optB88-vdW//rev-vdW-DF2 run on the reaction Ru(cod)* → Ru(cyclo[CCH2CH2CHCHCH2CH2CH])* + H* on Ru(0001), cod: 1,5-cyclooctadiene (remark: this method puts whole depositions too far uphill) finished: reaction energy (each species adsorbed separately) = -0.36 eV
PBE0-D3(BJ) on r2SCAN+rVV10 geometries run on BPSG with an atomic ratio B:P:Si = 3:2:14 (modeled as Si28B6P4O75), reaction P=O + HF → P(F)-OH of one molecule with one P=O bond, average of 3 typical bonds (remark: the same calculation in r2SCAN+rVV10 missed its lab check on reaction energies; the glass is a bond-switching model) finished: reaction energy (from the free gas and the empty glass, negative if favourable) = -0.14 eV
r2SCAN+rVV10 run on bare (100) face of TiN, reaction benzaldehyde → C7H5O* + H* (by C-H scission, with the H going to the surface's N), surface cell area 1.16 nm² (remark: not checked against measurements) finished: reaction energy (from the separated reactants to the adsorbed products) = -0.31 eV
r2SCAN+rVV10//rev-vdW-DF2 run on SiHOH* dissociation to SiOH* + H* at the (321) surface of molybdenum (remark: not checked against measurements) finished: reaction energy (each species adsorbed separately) = -0.55 eV
RPBE//rev-vdW-DF2 run on the reaction Al(C2H5)2F* → Al(C2H5)F* + C2H5* on Al-terminated RuAl(100) (remark: this method puts whole depositions too far uphill) finished: reaction energy (each species adsorbed separately) = 0.24 eV
RPBE//rev-vdW-DF2 run on reaction Ir(C2H4)2(Cp)* + H* → Ir(C2H4)2* + CpH* on Ir(211) (remark: this method puts whole depositions too far uphill) finished: reaction energy (each species adsorbed separately) = -2.32 eV
rev-vdW-DF2 run on the reaction CH2OH* → CHOH* + H* on Si-terminated C49-TiSi2(021) (axes a < c < b) (remark: not checked against measurements) finished: reaction energy (each species adsorbed separately) = 0.61 eV
HSE06-D3(BJ)//r2SCAN+rVV10 run on amorphous TiO2 with 4.1 OH/nm², reaction O-H* + Mo(cht)(CO)3 → O-Mo(CO)3(cht·H)* (Mo(cht)(CO)3 = tricarbonyl(cycloheptatriene)molybdenum), surface cell area 1.46 nm² (remark: not checked against measurements; one patch of a glass that a learned potential made) finished: reaction energy (from the separated reactants to the adsorbed products) = -1.01 eV
r2SCAN+rVV10 run on a-MgSiO3, reaction Si-O + HF → Si-F + H-O of one molecule with one Si-O bond, at one typical 1.61 Å bond of the attacked SiO4 unit, leaving O shared by 2 Si and 1 Mg, its other bonds at 126° and 130° to this one (remark: this method missed its lab check on reaction energies; a learned potential made the glass; other bonds change too; the search is unsure in glasses with a metal; the attacked bond doesn't fully break) finished: reaction energy (from the free gas and the empty glass, negative if favourable) = 0.01 eV
r2SCAN+rVV10//rev-vdW-DF2 run on the reaction cyclo[C(CHCH2)CHCHCHCH]* → cyclo[C(CCH2)CHCHCHCH]* + H* on Ru/Si-terminated CsCl-type RuSi(110) (remark: not checked against measurements) finished: reaction energy (each species adsorbed separately) = 0.32 eV
rev-vdW-DF2//r2SCAN+rVV10 run on amorphous Al2O3 with 7.2 OH per nm², reaction O-H* + MoOCl4 → O-MoOCl3* + HCl at a full inhibitor layer of ethanol (bound by EtOH + OH* → C2H5O* + H2O; 5.4 per nm²), 1.11 nm² cell (remark: not checked against measurements; one patch of a glass that a learned potential made; the separated products may be too high; the slab has a lower form) finished: reaction energy (from the separated reactants to the separated products) = -0.24 eV
rev-vdW-DF2 run on surface reaction CH2CHCCH* → CH2CHCC* + H* on the Si-terminated PtSi(011) surface (axes b < a < c) (remark: not checked against measurements; the surface itself rearranges) finished: reaction energy (each species adsorbed separately) = 0.69 eV
r2SCAN+rVV10//rev-vdW-DF2 run on elementary step *RhCl3 + *SiH3 → *RhCl2 + *SiH3Cl on the Si-terminated RhSi(011) surface (MnP structure, b < a < c) (remark: this method puts whole depositions too far uphill) finished: reaction energy (each species adsorbed separately) = 0.36 eV
PBE0-D3(BJ) on r2SCAN+rVV10 geometries run on amorphous HfSiO4, reaction Si-O + H2O → Si-OH + H-O of one molecule with one Si-O bond, lowest found in a search over such bonds (remark: the same calculation in r2SCAN+rVV10 missed its lab check on reaction energies; a learned potential made the glass; the search is unsure in glasses with a metal) finished: reaction energy (from the free gas and the empty glass, negative if favourable) = -0.96 eV
r2SCAN+rVV10//rev-vdW-DF2 run on NHNH* dissociation to NHN* + H* at the (211) surface of rhodium (remark: not checked against measurements; the slab's lower magnetic state isn't used) finished: reaction energy (each species adsorbed separately) = -0.31 eV
RPBE//rev-vdW-DF2 run on the reaction C2H5* → C2H4* + H* on Si-terminated CoSi2(111) (remark: not checked against measurements) finished: reaction energy (each species adsorbed separately) = 0.68 eV
rev-vdW-DF2 run on the reaction Nb(Cp)* + H* → Nb* + CpH* on Si-terminated NbSi2(10-12) (remark: this method puts whole depositions too far uphill; the surface itself rearranges) finished: reaction energy (each species adsorbed separately) = 2.09 eV
r2SCAN+rVV10 run on a-SiO2 in the dried state (surface concentration of free OH: 1.4/nm²) with Si sites that are strained and exposed, reaction PH2(tBu) → C4H10P* + H* (by P-H scission, with the H going to the surface's O, opening one of the surface's Si-O bonds; PH2(tBu) = (tert-butyl)phosphine), surface cell area 1.45 nm² (remark: not checked against measurements; one patch of a glass that a learned potential made; the slab has a lower form) finished: reaction energy (from the separated reactants to the adsorbed products) = -1.36 eV
rev-vdW-DF2 run on surface reaction NH2* + O* → NH* + OH* on the Al-terminated Al3Ta(110) surface (remark: not checked against measurements) finished: reaction energy (each species adsorbed separately) = 0.39 eV
ωB97M-V//r2SCAN+rVV10 run on pristine monoclinic HfO2(001), etch step HF(g) → F (on 2 Hf) + H (on 1 O) (HF splitting its H-F bond, starting over Hf and O), 1.06 nm² supercell (remark: not checked against measurements; the surface is metastable, as it has a lower form) finished: reaction energy (from the separated reactants to the product) = -1.94 eV
r2SCAN+rVV10 run on Si(111), with one OH on each top Si atom, etch step (*Si)3Si(OH) + HCl(g) → (*Si)3SiCl + H2O(g) (HCl replacing OH), 1.15 nm² cell (remark: not checked against measurements) finished: reaction energy (from the separated reactants to the separated products) = -0.19 eV, reaction energy (from the separated reactants to the adsorbed products, before desorption) = -0.44 eV, desorption energy of the gaseous product = 0.25 eV
optB88-vdW//rev-vdW-DF2 run on elementary step SiClI2* → SiClI* + I* on Si-terminated MoSi2(10-11) (hexagonal phase) (remark: not checked against measurements; the surface itself rearranges) finished: reaction energy (each species adsorbed separately) = -0.87 eV
rev-vdW-DF2 run on dissociation of adsorbed CH3CH2CH2 into adsorbed CH3CH2CH and H on the Co/Si-terminated CoSi(100) surface (remark: not checked against measurements) finished: reaction energy (each species adsorbed separately) = 0.39 eV
RPBE//rev-vdW-DF2 run on SiN* + * → N* + Si* on Al/Co-terminated CoAl(110), with * a surface site (remark: not checked against measurements) finished: reaction energy (each species adsorbed separately) = -0.05 eV